Computed values

Calculations on ZnP2 (space group Pna21) with DFT (r2SCAN) yield a stiffness matrix element C44 of 66.6 GPa, a stiffness matrix element C55 of 49.2 GPa and a stiffness matrix element C66 of 48.9 GPa.